Computed values

0.25 ML O(fcc)/Ir(111)-(2×2), surface Ir atom (bonded to 9 Ir, and to C of the adsorbate; 1.1 Å below the adsorbate-free surface's top heavy atom) beside intact adsorbed Ru(EtCp)2, coverage 0.98 per nm²
functional: PBEsol ΔSCF on r2SCAN+rVV10 geometries
remark: its lab check passed, but had no case like this; partly dissociated, with a bond stretched by over 18%
Ir 4f7/2 BE (vs. E_F, one-point calibration to experiment): 60.49 eV
Ir 4f7/2 binding energy shift relative to the substrate peak: -0.32 eV